Calculated properties

Tl2Te3 (dithallium tritelluride) (space group C2/c, No. 15), (100) surface plane, top layer Te, then Tl, from the bulk band edges | r2SCAN+rVV10 | E_vac − E_VBM 4.9 eV
LaBiAl2O6 (space group Imm2), (110) surface, ending in Bi0.5O1.5 (out of BiO2) over Al, from the bulk band edges | DFT-r2SCAN | E_vac − E_VBM 6.8 eV
Ca2FeN2 (space group C2/m), (001) surface, ending in Fe over N, from the bulk band edges | DFT-r2SCAN | E_vac − E_VBM 3.1 eV
Gd11Y5O24 (001) surface (space group C2, No. 5), top layer GdO3, then 2 Gd, from the bulk band edges | DFT-HSE06 | E_vac − E_VBM 5.5 eV
SnGe7Te8 (01-15) surface (space group R3m, No. 160), top layer 4 Ge, then 4 Te, from the bulk band edges | r2SCAN+rVV10 | E_vac − E_VBM 4.4 eV
Mn2FeWO6 (001) surface (space group P1, No. 1), top layer Fe, then 3 O, from the bulk band edges | DFT-HSE06 | E_vac − E_VBM 5.0 eV
BiMgVO5 (10-2) surface (space group P21/c, No. 14), top layer half a layer of O, then half a layer of O and Mg, from the bulk band edges | DFT-r2SCAN | E_vac − E_VBM 7.7 eV
Rb2In3 (110) surface (space group I4/mmm, No. 139), top layer Rb, then In, from the bulk band edges | DFT-HSE06 | E_vac − E_VBM 2.3 eV
Na2NbO2(AsO4) (space group C2/c, No. 15), (100) surface plane, top layer half a layer of Na, then O, from the bulk band edges | DFT-r2SCAN | E_vac − E_VBM 6.1 eV
SrAs2O6 (space group P63/mcm), (10-12) surface, ending in 2 O over As, from the bulk band edges | DFT-HSE06 | E_vac − E_VBM 8.8 eV
Mn(OH)Cl (100) surface (space group Pnma, No. 62), top layer OHCl, then Mn, from the bulk band edges | DFT-HSE06 | E_vac − E_VBM 6.9 eV
Sr2Cu3O4Cl2 (space group I4/mmm), (103) surface, ending in Cu over O2Cl, from the bulk band edges | DFT-r2SCAN | E_vac − E_VBM 3.8 eV
BaZr2F10 (010) surface (space group C2/c, No. 15), top layer 2 F, then BaF2, from the bulk band edges | DFT-r2SCAN | E_vac − E_VBM 9.2 eV
RbNaTiO3 (space group C2/c), (010) surface, ending in Rb over O, from the bulk band edges | DFT-HSE06 | E_vac − E_VBM 5.0 eV
Bi3AsS6 (10-1) surface (space group P21/m, No. 11), top layer S, then Bi, from the bulk band edges | DFT-HSE06 | E_vac − E_VBM 5.9 eV
Nb2RuPtSn2 (space group I-42d), (001) surface, ending in RuPt over Nb2Sn2, from the bulk band edges | DFT-HSE06 | E_vac − E_VBM 4.8 eV
C24H32CuN4O6 (space group P-1), (011) surface, ending in 2 H (out of C2H3) over O, H (out of 3 H), 2 H (out of 3 H), 2 H, C, N, C2H (out of C2H3) and 2 C, from the bulk band edges | DFT-HSE06 | E_vac − E_VBM 5.6 eV
SrMgCo2F8 (space group P2/m), (011) surface, ending in half a plane of MgF2 over F, from the bulk band edges | DFT-HSE06 | E_vac − E_VBM 7.3 eV
Cu2ZrTe2S (40-1) surface (space group C2/m, No. 12), top layer Te, then half a layer of Cu and Te, from the bulk band edges | DFT-HSE06 | E_vac − E_VBM 4.8 eV
NaBaPdH3 (10-10) surface (space group P63/mmc, No. 194), top layer BaPdH, then 2 H, from the bulk band edges | DFT-r2SCAN | E_vac − E_VBM 3.2 eV
LaAl3O6 (space group C2/c), (110) surface, ending in 2 O over Al, from the bulk band edges | DFT-HSE06 | E_vac − E_VBM 8.3 eV
BaLaAgS3 (011) surface (space group Cmcm, No. 63), top layer Ag, then S, from the bulk band edges | r2SCAN+rVV10 | E_vac − E_VBM 5.7 eV
Eu2PdH4 (001) surface (space group Pnma, No. 62), top layer Eu, then 2 H, from the bulk band edges | DFT-r2SCAN | E_vac − E_VBM 1.8 eV
Sr2BN2I (001) surface (space group P21/m, No. 11), top layer N, then B, from the bulk band edges | DFT-HSE06 | E_vac − E_VBM 5.1 eV
K3La(AsO4)2 (001) surface (space group P21, No. 4), top layer O (out of KAsO), then KAs (out of KAsO) and O, from the bulk band edges | DFT-r2SCAN | E_vac − E_VBM 7.3 eV
BeZnSn2As4 (110) surface (space group I-42m, No. 121), top layer half a layer of As, then BeZnAs2, from the bulk band edges | DFT-HSE06 | E_vac − E_VBM 5.3 eV
layered lithium niobite (10-10) surface, top layer Nb (out of NbO2), then 2 O (out of NbO2) and 2 Li, from the bulk band edges | DFT-r2SCAN | E_vac − E_VBM 3.5 eV
Ag2Al2SeS3 (110) surface (space group C2, No. 5), top layer Ag, then S, from the bulk band edges | DFT-r2SCAN | E_vac − E_VBM 6.1 eV
WSb2O6 (001) surface (space group P-1, No. 2), top layer 4 O, then 4 Sb, from the bulk band edges | DFT-r2SCAN | E_vac − E_VBM 7.2 eV
Ag3SiF7 (010) surface (space group Cm, No. 8), top layer Ag, then 2 F, from the bulk band edges | DFT-r2SCAN | E_vac − E_VBM 7.6 eV
Al4Cr2O9 (10-10) surface (space group P-3c1, No. 165), top layer O, then Al2O2, from the bulk band edges | DFT-HSE06 | E_vac − E_VBM 8.2 eV
Sc2Zr2O7 (110) surface (space group C2/m, No. 12), top layer O, then O and Sc, from the bulk band edges | DFT-HSE06 | E_vac − E_VBM 8.5 eV